RPBE ΔSCF on r2SCAN+rVV10 geometries run on adsorbate-free (111) surface of CoSi2 with Si/Co/Si as its top three atomic layers, surface Co atom (bonded to 7 Si, and to I of the adsorbate; 0.5 Å below the adsorbate-free surface's top heavy atom; one of 2 alike) beside intact adsorbed HfI4, coverage = 0.91/nm2 (remark: its lab check passed, but had no case like this; its calibration, in a metal, may not carry over; at best metastable, as a reacted form is lower) finished: Co 2p3/2 core-level binding energy (CLBE, Fermi-level reference, aligned to one measured peak) = 778.36 eV